r2SCAN ΔSCF on r2SCAN+rVV10 geometries predicts that an O atom (in C5CrO5; bonded to C, and to Hf of the surface; one of 2 alike) of the adsorbed product of the step Cr(CO)6 → Cr(CO)5* + CO on monoclinic HfO2(-111) hydroxylated to 2.3 bridged and 2.3 terminal OH groups/nm² (areal coverage of 0.76 per square nanometer) (remark: its lab check passed, but had no case like this; the product may have lower forms) has an initial-state part of the O 1s shift (relative to the substrate's own line) of 2.74 eV. r2SCAN ΔSCF on r2SCAN+rVV10 geometries predicts that an O atom (in C2H6ClO3Si; bonded to O and Si) of the adsorbed product of the step O-SiMe2Cl* + O3 → O-SiMeCl(OOOMe)* (earlier: SiMe2Cl2 binds at O-H and loses Cl as HCl) on α-cristobalite SiO2(101) with 4.9 single silanols per nm² (coverage 0.61 per nm²) (remark: its lab check passed, but had no case like this; the product may have lower forms) has an initial-state part of the O 1s shift (relative to the substrate's own line) of 1.36 eV.